PET-OMAD-S+D3(BJ) (machine-learned potential) run on ordered Ge₀.₅Sn₀.₅S₁.₅Se₀.₅ (space group P3m1) finished: lowest zone-center optical phonon frequency (negative if imaginary) = 40.40 cm-1
optB88-vdW run on SSeZr, freestanding sheet, +3% biaxial strain in its plane finished: calculated E_gap = 1.05 eV
GGA-PBE run on Cu3Au5 (space group I4/mmm), -2.4% uniaxial strain along [110] finished: near-Fermi-level density of states (DOS, window half-width ≈ 0.2 eV) = 0.275 states/eV per atom
GGA-PBEsol run on Ge₃Ni₂Pt₄ (space group Amm2), -1% uniaxial strain along [001] finished: mean atomic volume = 14.3 Å^3/atom
GGA-PBEsol run on lithium aluminum hydride (space group P4̄3m), -0.75% biaxial strain in the (110) plane finished: mass per unit volume = 0.986 g/cm3, average distance from each atom to its closest neighbor = 1.662 Å, minimum distance from Li to its nearest neighbors = 1.832 Å, longest Li–X distance (X = first-shell neighbor) = 1.838 Å, perpendicular strain ε_⊥ along the (110) normal = 0.925 % [measured: unstrained LiAlH4 (phase not stated): density 0.917 g/cm³ (298 K, monoclinic)]
GGA-PBE run on titanium digermanide (space group Immm), on the lattice of TiSi2 finished: average distance from each atom to its closest neighbor = 2.650 Å, mean Ge-site bond distance (CN = 12) = 2.737 Å
SevenNet-0 (machine-learned potential) run on wurtzite beryllium selenide finished: VRH shear modulus G = 37.45 GPa, Young's modulus E in the Hill approximation = 94.83 GPa, elastic stiffness constant C11 = 118.9 GPa, elastic stiffness constant C12 = 45.63 GPa, elastic stiffness constant C13 = 35.89 GPa, elastic stiffness constant C33 = 135.3 GPa
PET-OMat-S (machine-learned potential) run on GeNb3C3Sn (space group P3m1) (remark: doubtful: it includes the strain energy of another functional's geometry) finished: formation energy from the elements = 0.23 eV per atom